Computed values

At the DFT (r2SCAN) level, Ta2TiN2 (space group R-3m) shows a total magnetic moment per atom of 0.0 μB/atom.
At the r2SCAN+U level, TiCrO3 (space group R3c) shows a cell volume per atom of 10 A^3/atom.
At the r2SCAN+U level, Co2SrGeO6 (space group C2/c) shows a calculated minimum direct band gap of 3.41 eV.
At the r2SCAN+U level, FeVO2(OH)2 (space group P21/m) shows a total magnetic moment per atom of 0.0 μB/atom.
At the DFT (r2SCAN) level, InMgN (space group I-4m2) shows a cell volume per atom of 17 A^3/atom.
According to r2SCAN+U+rVV10, AgFeO(SeO3) (space group P-1) has a cell volume per atom of 14 A^3/atom.
At the DFT (r2SCAN) level, Mo2ZrO5 (space group Pm-3n) shows a total magnetic moment per atom of 0.0 μB/atom.
At the r2SCAN+rVV10 level, InSc3Se6 (space group P2) shows a total magnetic moment per atom of 0.0 μB/atom.
At the r2SCAN+rVV10 level, Fe2Mn2Cd3Li5Rb7S14 (space group Cm) shows a modulus of rigidity of 18 GPa and a modulus of elasticity in tension of 46 GPa.
At the r2SCAN+U level, NiYBaO4 (space group P2_1/m) (remark: the magnetic order is undecided) shows a total magnetic moment per atom of 0.1 μB/atom.
According to r2SCAN+rVV10, SnHf2O6 (space group Pbcn) has a D_calc of 8.76 g/cm³, an E_compound − E_competing phases of 44 meV/atom and an atomization energy per atom of 6.95 eV atom⁻¹.
According to a test of r2SCAN's magnetic order (no splitting calculated), orthorhombic VTbO3 (remark: not an altermagnet, but too close in energy to one to be ranked) has a mean altermagnetic spin-splitting energy calculated with the HSE06 hybrid functional of 0.000 eV.
According to DFT (r2SCAN), MoTl2O6 (space group C2/c) has a cell volume per atom of 14 A^3/atom.
At the r2SCAN+rVV10 level, MgAg4Bi2 (space group P42/mnm) shows a formation energy per atom of 0.1 eV atom⁻¹.
At the r2SCAN+rVV10 level, BiNb2O7 (space group P21/c) shows a formation energy per atom of -2.4 eV atom⁻¹.
According to DFT (r2SCAN), Ga3Cu5Cr2 (space group Pmm2) has a cell volume per atom of 13 A^3/atom.